Computed values

PBEsol on rescaled r2SCAN geometries gives a free-standing 0.64 nm diameter [110] nanowire of Mo3Al (space group Pm-3n) (15 atoms per repeat, as Al4Mo11) (remark: this method missed its lab check on elements' work functions) a work function of 3.75 eV.

harmonic transition-state theory on optB88-vdW//rev-vdW-DF2 predicts that N2H4* → 2 NH2* at an Mo(110) surface covered beforehand by 2.3 (EtCp) per square nanometre (1.75 nm² cell) (remark: the same calculation in rev-vdW-DF2 missed its lab check on clean surfaces' barriers) has a log10 of the forward rate constant in s⁻¹ (200 °C) of 11.3, a log10 of the forward rate constant in s⁻¹ (300 °C) of 11.6, a log10 of the forward rate constant in s⁻¹ (400 °C) of 11.9 and a log10 of the backward rate constant in s⁻¹ (300 °C, per site at unit coverages) of -14.4.

DD-r2SCAN predicts that Mg on Si's site next to Ti on Si's site in 4H-SiC (space group P63mc) (on the quasi-cubic site of Si and the quasi-cubic site of Si, net spin 1 μB at charge -1 and 0 μB at charge -2) (remark: such values missed their lab check) has an emission width at 0 K (electron capture at charge -1) of 0.44 eV and an emission width at 0 K (hole capture at charge -2) of 0.36 eV.

LC-ωPBE-D3(BJ)/SMD//B3LYP-D4 gives the aqueous cleavage of the Si-O bond of SiH(CH3)2-OSiH3 (a cluster model of a silylated oxide or low-k film) by HF2⁻ (3 further explicit waters, etchant at 1 mol/L, associative path) (remark: this method missed its lab check) a Gibbs energy of the reactant complex relative to the separated reactants (25 °C) of 33.7 kJ/mol, a Gibbs energy of the first transition state relative to the separated reactants (Si-F forms, 25 °C) of 82.6 kJ/mol, a Gibbs energy of the intermediate relative to the separated reactants (adduct, 25 °C) of 55.5 kJ/mol, a Gibbs energy of the second transition state relative to the separated reactants (Si-O breaks and H transfer, 25 °C) of 70.5 kJ/mol and a Gibbs energy of the product complex relative to the separated reactants (25 °C) of 35.4 kJ/mol.

rev-vdW-DF2 gives Ru(Me-amd)2(CO)2 adsorbed on Ru(10-15) precovered with 5.9 NH per nm² (1.69 nm² cell, Me-amd: N,N'-dimethylacetamidinate) (remark: this method missed its lab check on clean surfaces; the layer rearranges into a higher form than its reference, and a lower one may exist; the search may have missed a lower arrangement of the layer) an adsorption energy (negative if bound) of -2.89 eV.

rev-vdW-DF2 gives solid Y(thd)3(bipy) (molecular crystal, space group P-1, 2 formula units per primitive cell, hypothetical packing copied from the Dy analogue) a mean Y-O bond length of 2.316 Å, a mean Y-N bond length of 2.578 Å, a shortest intermolecular H-H contact of 2.03 Å, a shortest intermolecular C-H contact of 2.69 Å and a shortest intermolecular C-C contact of 3.38 Å.

r2SCAN molecular dynamics gives one impact of a neutral 25 eV Ar atom on initially adsorbate-free p(2×2) asymmetric-dimer Si(100) slab with F added at an areal density of 16.9 nm⁻² (incident along the normal, aimed at a point 0.1 Å from the highest Si atom, on a line that passes 1.43 Å from F 0.7 Å above the top and 1.53 Å from F 0.7 Å above the top, slab at 0 K, at the moment of the greatest force on the projectile) (remark: the total energy wasn't well conserved; one trajectory, not a mean) a kinetic energy of the projectile of 4.30 eV.

HSE gives the V_O–H_i pair in hexagonal lanthanum sesquioxide (space group P-3m1) (charge -3, spin 1, on the O site with 4 La at a mean 2.39 Å, about C3v symmetry, nucleus: O with 4 La at 2.34 to 2.43 Å, 2.39 Å from the atom with the most spin, mean of 6 alike) (remark: not fully relaxed) a principal ¹⁷O hyperfine value (smallest in size) of -0.16 MHz, a principal ¹⁷O hyperfine value (middle in size) of -0.63 MHz, a principal ¹⁷O hyperfine value (largest in size) of -3.06 MHz and a core-polarization part of the isotropic ¹⁷O hyperfine coupling of 0.55 MHz.

r2SCAN+rVV10 gives cleavage on the (0001) plane of molybdenum(IV) selenide (space group P63/mmc) (2H polytype, cut between atomic planes 3.24 Å apart, with Se outermost on both sides) a traction (at a rigid opening of 0.15 Å) of 0.84 GPa, a traction (at a rigid opening of 0.3 Å) of 1.33 GPa, a traction (at a rigid opening of 0.45 Å) of 1.59 GPa, a traction (at a rigid opening of 0.6 Å) of 1.68 GPa, a traction (at a rigid opening of 0.67 Å) of 1.70 GPa and a traction (at a rigid opening of 0.8 Å) of 1.66 GPa.

r²SCAN predicts that Cu migration by the vacancy mechanism in NbAl3 (space group I4/mmm) (on Al's site, paired with a vacancy of Al) has a magnetic moment of Cu (at the transition state) of 0 μB, a relaxation volume (at the transition state) of -0.5 Å³, a shortest Cu-Al distance (at the transition state) of 2.34 Å and a shortest Cu-Nb distance (at the transition state) of 2.65 Å.

r2SCAN with semicore states gives an In atom (bonded to 6 O at 2.12 to 2.43 Å) in non-crystalline In–Ga–Zn oxide with [In]:[Ga]:[Zn] = 10:1:1 (defect-free, quenched sample 5) (remark: such values missed their lab check, which had only other elements; a learned potential made the glass; the sign means little, as η is near 1) a quadrupole coupling C_Q of ¹¹⁵In of -214 MHz.

RPBE-D3//r2SCAN+rVV10 predicts that Hf(NMe2)4 adsorbed on GaAs(110), with one OH on each top Ga and one H on each top As (coverage 0.74 per nm², reacted: HfC8H26N4 (with H2 from the surface, on O)) (remark: not checked against measurements; the surface is metastable, as it has a lower form; other products may be lower) has a reactive adsorption energy from the gas (negative if exothermic) of -3.76 eV.

HSE gives F on O's site in amorphous InGaZnO4 (cooled at 270 K/ps) (at an O site originally bonded to Zn at 1.87 Å, Zn at 1.98 Å, In at 2.08 Å, In at 2.22 Å, Fermi level at the conduction band minimum, against ½F2 and ½O2) (remark: a learned potential made the glass; not checked against measurements; one site in one model) a formation energy (charge +1) of -1.14 eV.

HSE gives interstitial O near the interface of amorphous HfO2 on amorphous Al2O3 (4.4 Å into the amorphous HfO2 from interface 2, bonded to 1 Hf + 2 O at charge +2, bonded to 3 Hf at charge -2) (remark: one site in one model; this method missed its lab check) an isotropic O-17 hyperfine coupling of the atom with the most spin (charge state -1) of -53.9 MHz.

r²SCAN gives the N_O defect in rutile germanium(IV) oxide (space group P42/mnm) (net spin 1 μB at charge +2 and 0 μB at charge +1, in a metastable form at charge +2) (remark: one charge is never the lowest (negative U); one charge would lose its carrier to a band; this method missed its lab check) a transition level above valence band (+2/+1) of -0.39 eV and a transition level below conduction band (+2/+1) of 2.89 eV.

HSE06 ΔSCF on r2SCAN geometries gives Li on Zr's site in monoclinic ZrO2 (space group P21/c) (charge -1, atom: Li with 5 O at 1.96 to 2.32 Å, part of the defect) (remark: such values missed their lab check, which had only other elements) a core-level Li 1s binding-energy shift (relative to Li on Zr's site at charge -3) of 0.40 eV.

harmonic transition-state theory on optB88-vdW//rev-vdW-DF2 predicts that the reaction AlH2(N(CH3)2)* → AlH(N(CH3)2)* + H* on Al/Cu-terminated η2-CuAl(001) (axes b < c < a) (remark: the same calculation in rev-vdW-DF2 missed its lab check on barriers) has a log10 of the forward rate constant in s⁻¹ (200 °C) of 5.4, a log10 of the forward rate constant in s⁻¹ (300 °C) of 6.7, a log10 of the forward rate constant in s⁻¹ (400 °C) of 7.6, a log10 of the backward rate constant in s⁻¹ (300 °C, per site at unit coverages) of 7.2 and a log10 of the reaction probability per collision from the gas (300 °C) of 0.0.

HSE gives interstitial N in wurtzite ZnO (space group P63mc) (charge 0, spin 1/2, about Cs symmetry, nucleus: O with 1 N at 1.36 Å and 2 Zn at 1.97 Å, 1.36 Å from the atom with the most spin) a net p spin on the atom (in its PAW sphere) of 0.145 electrons.

RPBE//rev-vdW-DF2 gives the reaction Ni(Me-amd)2(g) + SiH4(g) → Ni(s) + [CH3][N]1[SiH]2[N]([CH3])[C]12[CH3](g) + C2H6(g) + 2 CH2NH(g) (Me-amd: N,N'-dimethylacetamidinate) (remark: this method missed its lab check, putting depositions too far uphill) an electronic reaction energy of -0.06 eV, a reaction free energy with each gas at 1 bar (200 °C) of -1.60 eV, a reaction free energy with each gas at 1 bar (300 °C) of -1.93 eV and a reaction free energy with each gas at 1 bar (400 °C) of -2.25 eV.

LDA predicts that Pca2₁ Hf0.5Zr0.5O2 with 3.12% Sr on cation sites, compensated by vacancies on 1.56% of O sites (clamped to the polar phase's (001) plane at +3% biaxial strain, in its own lowest orientation, one quasi-random Zr16Hf15SrO63 cell) (remark: not checked against measurements) has an energy relative to the polar Pca21 film of -24.5 meV per formula unit.

PBEsol on r2SCAN+rVV10 geometries gives a w-Al0.67Sc0.33N(0001) capacitor (Mo(110) electrodes, shorted, V = 0) (8 cation planes thick, ordered alloy with zigzag chains of the rarer cation, bcc Mo strained to fit the film, single domain, with 1/3 O added for each outermost cation at its top interface, polarized toward the top interface) (remark: not checked against measurements; an interface reacted) an out-of-plane electric field in the film (negative if it opposes the polarization) of 1.4 MV/cm.

PBEsol on HSE06 geometries gives the Al_Hf–F_O pair in hafnium zirconate (space group Pc) (polar orthorhombic phase, Hf and Zr in alternate (001) planes, charge -1, spin 1/2, on the O site with 2 Hf and 1 Zr at a mean 2.11 Å, about C1 symmetry, nucleus: Hf with 7 O at 2.06 to 2.33 Å, 3.26 Å from the atom with the most spin) a net spin on the atom (in its Voronoi cell) of 0.084 electrons.

LAK on r2SCAN geometries gives an O atom (bonded to 1 In and 3 Zn; 3.73 Å from the defect) at interstitial H (charge +1; as a hydroxyl; nearest metals Zn at 2.3 Å, Zn at 2.4 Å, Zn at 2.5 Å, Zn at 2.5 Å and Zn at 2.8 Å) in indium zinc oxide (amorphous, 1 In per 5 Zn) (remark: such values missed their lab check; a learned potential made the glass) a quadrupole coupling C_Q of ¹⁷O of 2.36 MHz.

HSE gives the Pd_i defect in zinc blende ZnS (space group F-43m) (remark: a lower state may be missing; a further charge may be stable; a charge may not be stable; this method missed its lab check) a highest stable charge of 2 e.